Computed values

PtAgAu2 in P4/mmm was studied in DFT (r2SCAN), where its field gradient Vzz (Pt) equals -4.16 ×10²¹ V/m², its field gradient's asymmetry (Pt) equals 0.00, its field gradient Vzz (Au) equals 9.09 ×10²¹ V/m² and its field gradient's asymmetry (Au) equals 0.91.
Ag4Au4Sn in I4/mmm was studied in DFT (r2SCAN), where its field gradient Vzz (Au) equals -3.00 ×10²¹ V/m², its field gradient's asymmetry (Au) equals 0.20, its quadrupole coupling size (Au) equals 39.6 MHz and its highest NQR line (Au) equals 20.0 MHz.
Within DFT (r2SCAN), Mg3Au2Ga4 in C2/m is found to have a field gradient Vzz (Au) of 28.5 ×10²¹ V/m², a field gradient's asymmetry (Au) of 0.21, a quadrupole coupling size (Au) of 377 MHz and a highest NQR line (Au) of 190 MHz.
Within DFT (r2SCAN), LaIrCuAl5 in Imm2 is found to have a field gradient Vzz (Ir) of -2.25 ×10²¹ V/m² and a field gradient's asymmetry (Ir) of 0.43.
Within r2SCAN+rVV10, Ba2HgSb2 in Cmc21 is found to have a field gradient Vzz (Hg) of -9.94 ×10²¹ V/m², a field gradient's asymmetry (Hg) of 0.79, a quadrupole coupling size (Hg) of 93.0 MHz and a highest NQR line (Hg) of 51.1 MHz.
Within r2SCAN+rVV10, FrIrCl6 in R-3m is found to have a field gradient Vzz (Ir) of 8.82 ×10²¹ V/m², a field gradient's asymmetry (Ir) of 0.00, a quadrupole coupling size (Ir) of 174 MHz and a highest NQR line (Ir) of 87.0 MHz.
Ca3AuZn8 in R3m was studied in DFT (r2SCAN), where its field gradient Vzz (Au) equals 0.62 ×10²¹ V/m², its field gradient's asymmetry (Au) equals 0.00, its quadrupole coupling size (Au) equals 8.17 MHz and its highest NQR line (Au) equals 4.09 MHz.
TiNbRhIr in I-4m2 was studied in DFT (r2SCAN), where its field gradient Vzz (Ir) equals 0.68 ×10²¹ V/m² and its field gradient's asymmetry (Ir) equals 0.00.
Zr6CoAu2 in P-62m was studied in DFT (r2SCAN), where its field gradient Vzz (Au) equals 31.0 ×10²¹ V/m² and its field gradient's asymmetry (Au) equals 0.00.
Within r2SCAN+rVV10, C12H11Br2HgN9O in P-1 is found to have a field gradient Vzz (Hg) of -36.9 ×10²¹ V/m², a field gradient's asymmetry (Hg) of 0.14, a quadrupole coupling size (Hg) of 345 MHz and a highest NQR line (Hg) of 173 MHz.
Within DFT (r2SCAN), YHfRh in C2/m is found to have a field gradient Vzz (Y) of 2.32 ×10²¹ V/m², a field gradient's asymmetry (Y) of 0.51, a field gradient Vzz (Hf) of 5.04 ×10²¹ V/m², a field gradient's asymmetry (Hf) of 0.87, a quadrupole coupling size (Hf) of 411 MHz and a highest NQR line (Hf) of 80.9 MHz.
FePd3Au in C2/c was studied in DFT (r2SCAN), where its field gradient Vzz (Au) equals -9.28 ×10²¹ V/m², its field gradient's asymmetry (Au) equals 0.48, its quadrupole coupling size (Au) equals 123 MHz and its highest NQR line (Au) equals 63.7 MHz.